Computed values

e + GeCl2(C2H4) → Cl + GeCl(C2H4)+ + 2e (dissociative ionization, gas phase)
functional: B2GP-PLYP-D3(BJ)//ωB97X-D3(BJ)
remark: not checked against measurements
thermochemical threshold energy at 0 K: 10.65 eV

gaseous Si3Cl8⁻, doublet, anion of: octachlorotrisilane
functional: ωB97X-D3(BJ)
shortest Si-Cl bond length: 2.073 Å
longest Si-Cl bond length: 2.103 Å
Si-Si bond length: 2.359 Å

BaAu2 (P6/mmm), r2SCAN-relaxed structure
functional: LAK
ballistic conductance per area (across the (0001) plane): 0.196 ×10¹⁵ S/m²
ballistic conductance per area (across the (10-10) plane): 0.313 ×10¹⁵ S/m²
ballistic conductance per area (across the (11-20) plane): 0.313 ×10¹⁵ S/m²
ballistic conductance per area (across the (10-11) plane): 0.283 ×10¹⁵ S/m²

tetragonal (P42/nmc) ZrO2 co-doped with Gd on 3.12% and Sc on 3.12% of the cation sites, with compensating vacancies on 1.56% of the O sites, σ = 0, single SQS configuration, Zr30GdScO63
functional: r2SCAN
remark: not checked against measurements
mean optical permittivity: 5.02